Simulation summary

formula & system & functional & remark & result \\
\hline
rhombohedral (R3m) InGaZnO4 in which 1.56% of the O is replaced by I ([I] = 7.7×10²⁰ cm⁻³) & layered host with Ga and Zn in separate planes, neutral periodic dopants, site surrounded by 1 Ga and 3 Zn, undoped r2SCAN lattice kept, no SOC & TASK on r2SCAN geometries & the same calculation in HSE06 missed its lab check & Fermi level above the valence band edge 3.606 eV; rise of the absorption edge 0.938 eV; optical effective mass of the electrons 0.386 m_e; unscreened plasma energy 1.65 eV \\
InGaZnO4 in non-crystalline form & reaction Ga-O + HBr → Ga-Br + H-O of one molecule with one Ga-O bond, mean value for 3 representative bonds & r2SCAN on r2SCAN+rVV10 geometries & the same calculation in r2SCAN+rVV10 missed its lab check on reaction energies; a learned potential made the glass; the search is unsure in glasses with a metal; at some sites the attacked bond doesn't fully break; at some sites it includes a lasting rearrangement of the glass & reaction energy (from the free gas and the empty glass, negative if favourable) 1.92 eV \\